{"compound": "CoSi2-on-CoSi2(110) thermal ALD (Co/Si-terminated starting surface, Co(CO)3(NO) pulse, then Si2Cl6 pulse, then H2 pulse)", "system": "doses: 10 Pa for 2 s then 100 Pa for 10 s then 100 Pa for 10 s, with 5 s purges", "method": "a mean-field microkinetic model on r²SCAN+rVV10//rev-vdW-DF2 (worse than guessing on published processes)", "remark": "this model missed its lab check; the model has no sink for the precursor's carbon, so any that stays limits growth; saturation is unsure, as dense layers rebuild the surface; no growth of CoSi2, with solid Si3N4 favoured; that may be false, as this functional puts deposition too far uphill; not yet steady", "net growth per cycle of cobalt at a deposition temperature of 300 °C [atoms/nm²]": 0.044, "net growth per cycle of silicon at a deposition temperature of 300 °C [atoms/nm²]": 0.087}
{"compound": "thermal ALD of Co on Co(0001) from Co(acac)2, then H2O", "system": "doses: 10 Pa for 2 s then 100 Pa for 10 s, with 5 s purges, acac: acetylacetonate", "method": "a mean-field microkinetic model on r²SCAN+rVV10//rev-vdW-DF2 (worse than guessing on published processes)", "remark": "this model missed its lab check; the model has no sink for the precursor's carbon, so any that stays limits growth; the precursor may be bound too weakly, as this method favours another spin; saturation is unsure, as dense layers rebuild the surface; self-limited growth", "net growth per cycle of cobalt at a deposition temperature of 400 °C [atoms/nm²]": 1.7}